Calculated properties

Ag7 Cd1 In4 in C2/m by r2SCAN => density 9.18 g/cm³, energy above competing phases 27 meV/atom, cohesive energy 2.60 eV/atom, states at Fermi level 0.24 per eV per atom
stannite Cu₂HgGeS₄ by r2SCAN => density 5.52 g/cm³, energy above competing phases -1 meV/atom, cohesive energy 3.37 eV/atom; vs experimental value: density 5.53 g/cm³ (stannite, 300 K, X-ray)
I32 In1 K24 Mg3 in Fm-3m by r2SCAN+rVV10 => density 3.23 g/cm³, energy above competing phases 28 meV/atom, cohesive energy 2.82 eV/atom
In1 Mg11 S16 Zn4 in I-42m by r2SCAN => density 2.69 g/cm³, cohesive energy 3.69 eV/atom
Cs2 Se4 Zn3 in Ibam by r2SCAN+rVV10 => density 5.12 g/cm³, energy above competing phases -42 meV/atom, cohesive energy 3.04 eV/atom
Sc2CuC2 in I4/mmm by r2SCAN => density 4.44 g/cm³, cohesive energy 5.78 eV/atom, states at Fermi level 0.377 per eV per atom
B4 C5 Ta6 in C2/m, no spin by r2SCAN => density 12.80 g/cm³, cohesive energy 7.91 eV/atom, states at Fermi level 0.196 per eV per atom
Ba2Sr3Ni2Sc4Si2O10 in I4/mmm by r2SCAN => density 4.92 g/cm³, energy above competing phases 21 meV/atom, cohesive energy 5.99 eV/atom, states at Fermi level 0.09 per eV per atom
Na2 O7 Si3 in P-42₁m by r2SCAN => density 2.84 g/cm³, energy above competing phases 21 meV/atom, cohesive energy 5.78 eV/atom
Cd1 Mg2 Se2 Te1 in Cmc2₁ by r2SCAN+rVV10 => density 4.29 g/cm³, energy above competing phases 56 meV/atom, cohesive energy 3.23 eV/atom
Ca4 O6 Pd1 in R-3c by r2SCAN => density 4.33 g/cm³, energy above competing phases -2 meV/atom, cohesive energy 5.22 eV/atom
Na6MgCd8Al8P16 in P1 by r2SCAN => density 3.55 g/cm³, energy above competing phases 31 meV/atom, cohesive energy 3.09 eV/atom
Br2 Cd2 Sb1 in P2₁/c by r2SCAN+D4 => density 5.28 g/cm³
Li1 Ni1 Si1 in P4/nmm by r2SCAN => density 3.58 g/cm³, energy above competing phases 81 meV/atom, cohesive energy 4.00 eV/atom, states at Fermi level 0.36 per eV per atom
As2 O5 in C2/c by r2SCAN+rVV10 => density 5.06 g/cm³, energy above competing phases 68 meV/atom, cohesive energy 4.10 eV/atom; vs experimental value: As2 O5 (P212121): cohesive energy 4.0329 eV per atom (0 K); As2 O5 (amorphous): density 4.32 g/cm³ (298 K)
SrRuSn2 in Cmcm by r2SCAN => density 7.24 g/cm³, energy above competing phases 59 meV/atom, cohesive energy 4.06 eV/atom, states at Fermi level 0.59 per eV per atom
Al1 O1 Sn1 Ti6 in Pmn2₁ by r2SCAN => density 5.32 g/cm³, energy above competing phases 1 meV/atom, cohesive energy 5.13 eV/atom, states at Fermi level 0.69 per eV per atom
Pd3 Zn1 in Pm-3m by r2SCAN => density 11.00 g/cm³, energy above competing phases 47 meV/atom, cohesive energy 3.76 eV/atom, states at Fermi level 1.00 per eV per atom
Cs2 Ge15 Ni33 in P4/mmm by r2SCAN+rVV10 => density 8.35 g/cm³, energy above competing phases 66 meV/atom, cohesive energy 4.70 eV/atom, states at Fermi level 0.36 per eV per atom
Te4 Th1 in P4/nbm by r2SCAN+rVV10 => density 7.03 g/cm³, energy above competing phases 62 meV/atom, cohesive energy 4.12 eV/atom
Cs4Ge11Si12 in Pm-3n by r2SCAN+rVV10 => density 4.56 g/cm³, energy above competing phases 93 meV/atom, cohesive energy 3.92 eV/atom, states at Fermi level 0.40 per eV per atom
Ga3 Mn1 O6 in P-1 by r2SCAN => density 5.60 g/cm³, energy above competing phases 16 meV/atom, cohesive energy 4.95 eV/atom
Bi2 O5 in C2/c by r2SCAN => density 8.77 g/cm³, cohesive energy 3.42 eV/atom, states at Fermi level 0.039 per eV per atom
TlTa2S4 in Pmc21 by r2SCAN => density 7.26 g/cm³, energy above competing phases -11 meV/atom, cohesive energy 5.42 eV/atom, states at Fermi level 0.31 per eV per atom